DFT results

compound  symmetry  method  elastic constant (C11) [GPa]  elastic constant (C12) [GPa]  elastic constant (C13) [GPa]  elastic constant (C22) [GPa]  elastic constant (C23) [GPa]  elastic constant (C33) [GPa]
Au2GeTe2  #14  r2SCAN+rVV10  33.1  25.4  21.8  35.3  32.4  60.5